Computed values

According to r2SCAN, harmonic, NaTl$_2$Bi in Fm-3m has a r2SCAN wavenumber of the lowest Γ-point optical phonon (negative when imaginary) of 60 1/cm, a max. phonon frequency at q = 0 (r2SCAN, without NAC) of 103 1/cm, a softest cell-doubling zone-boundary phonon in r2SCAN (imaginary frequencies given as negative) of 16 1/cm and a highest r2SCAN phonon frequency of 112 1/cm.